Calculated properties

The (001) surface of Zr2SiAsSeS [P-4m2] was studied in r²SCAN (remark: on (001), next to Se and Zr), where its r2SCAN E_act for surface dissociation of H₂ (gas-phase initial state) equals 2.08 eV, its r2SCAN saddle-point energy for H₂ dissociation equals 2.08 eV and its r2SCAN dissociative adsorption energy of H₂ (adjacent fragments) equals 1.80 eV.
Ti₁₃P₂S₂₇ [P1] was studied in HSE06+D3, where its magnetic moment per atom equals 0.0 μ_B/atom.
Within r²SCAN, YIrZn [Pnma] is found to have a crystal density of 10.19 g/cm3, an energy relative to the most stable decomposition products of -10 meV per atom, a cohesive energy of 4.99 eV per atom and a DOS at EF of 0.47 per eV per atom.
GdAg8Hg15BeB7Se32 [P-4] was studied in r2SCAN+rVV10 (remark: the magnetic order is undecided), where its maximum on-site magnetic moment equals 7.00 Bohr magnetons, its spontaneous magnetization equals 0.05 T and its ferromagnetic stabilization energy relative to the lowest competing magnetic order equals 0.0 meV per magnetic atom.
Within r2SCAN+U, neutral V_Mn in Ca₃₃Mn₄GeO₃₈ [R3] (Mn-rich) is found to have an energy of formation of 1.3 eV.
Cd₆SnO₈ [Fm-3m] was studied in HSE, where its theoretical Eg (direct) equals 1.44 eV, its crystal density equals 7.44 g/cm3 and its energy relative to the most stable decomposition products equals 14 meV per atom.
Within r2SCAN+U, MgFeO₂ [Pmma] is found to have a bulk modulus of 169 GPa.
Within r2SCAN, against HSE06's band edges, Ca_La in La₃TaSe₃S₄ [P6₃] is found to have a position of the defect's donor level below E_CBM of 1.68 eV, an acceptor energy level EA measured from the top of the valence band of 0.39 eV, a depth ΔE of the deepest defect level from the closer of Ec and Ev of 0.39 eV, an acceptor-related emission peak energy of 1.24 eV and a defect capture barrier Eb (classical) of 1.00 eV.
Within the study of a defect (r2SCAN, against HSE06's band edges), Hᵢ in Sm₆Ge₂RuS₁₄ [P2₁] is found to have a defect formation energy (DFE) with EF at the center of the band gap, under defect-favoring growth conditions of 1.53 eV.
Sc₆Ge₇Br [Pmmn] was studied in r2SCAN+rVV10, where its elongation of the equilibrium crystal habit equals 1.15, its equilibrium crystal shape (ECS) flatness equals 7.75, its Wulff area ratio A_{hkl}/A_total for the dominant form equals 80 %, its Wulff-averaged surface energy equals 0.32 J m⁻² and its equilibrium morphology sphericity equals 0.49.
Ni₉Sc₂O₁₂ [C2/m] was studied in r2SCAN+U, where its crystal density equals 5.97 g/cm3.
Sc9Sn2N8 [P-3m1] was studied in r2SCAN+rVV10, where its V/N equals 13 A^3/atom.
Within RPBE, ScNi₃Cu₂ [R3m] (slab: large) is found to have an Ead of H using RPBE of -0.61 eV.
Within the study of a molecule's splitting in DFT (r2SCAN, on a path from the gas that only a learned potential relaxed), the (100) face of half-Heusler ZrPtSn (remark: on (100)) is found to have a r2SCAN E_act for surface dissociation of H₂ (gas-phase initial state) of 0 eV.
NbWTe₄ [Cm] was studied in r2SCAN+rVV10, where its V/N equals 26 A^3/atom.
The (010) surface of ScTi5N3 [C2/m] was studied in GGA-PBEsol, where its electron work function equals 3.1 eV.
Within r²SCAN, the (110) face of BeAl₂SnN₄ [Pc] (remark: may be polar) is found to have a γ_surf of 2.1 J m⁻².
Within r2SCAN+rVV10, Al₂Ge₃Se₂ [R-3m] is found to have a magnetic moment per atom of 0.0 μ_B/atom.
The (11-20) face of Rh₂InSn₂ [P-3m1] (slab: large) was studied in r²SCAN, where its r2SCAN-calculated hydrogen adsorption energy ΔE_H equals -0.25 eV, its r2SCAN-calculated sulfur adsorption energy ΔE_S equals -0.72 eV and its r2SCAN adsorption energy of H relative to that of S equals 0.47 eV.
The (211) face of V₂Ga₅ [P4/mbm] was studied in RPBE, where its Ead of H using RPBE equals -0.09 eV, its OH adsorption energy (RPBE) equals -0.48 eV and its RPBE adsorption energy difference ΔE_H − ΔE_OH equals 0.39 eV.
Na₄SnSe₄ [P-42₁c] was studied in HSE, where its theoretical Eg (direct) equals 2.48 eV and its theoretical SOC-corrected band gap equals 2.43 eV. Experiment gives Na4SnSe4 (tetragonal) a band gap of 2.17 eV (single crystal).
Within a calculation of effective masses (r2SCAN on HSE06's structure, without spin-orbit coupling), Be₃Ga₄AlSi₃BN₁₂ [Pc] is found to have an electron DOS mass of 0.40 m0, a m*_DOS,h of 2.05 m0, an average hole effective mass of 1.64 m0, a minimum CB to CB+1 separation ΔE_min around the CBM of 0.44 eV, a lightest principal electron mass of 0.39 m0 and a m*e along the heaviest axis of 0.43 m0.
Bi₂O₃ [P-42₁c] was studied in r2SCAN+rVV10, where its theoretical VBM–CBM gap equals 1.9 eV. Experimentally, it has a band gap of 2.58 eV (β, tetragonal).
Interstitial H in Ba2InTaO6 [Fm-3m] was studied in r²SCAN, where its E_bind (single H interstitial) equals -2.99 eV and its ΔV_rel(H_i) equals 6.7 Å3.